According to DFT-r2SCAN, the (B(Ga)–Ca(Ga)) defect complex in wurtzite GaN [P63mc] (charge -1, atom: N with 1 B at 1.46 Å, 2 Ga at 1.94 Å and 1 Ca at 2.28 Å, 1.5 Å from the defect) has a net Bader charge on N in the ground state of -1.90 e and a defect-induced change in the Bader charge on nitrogen of -0.29 e.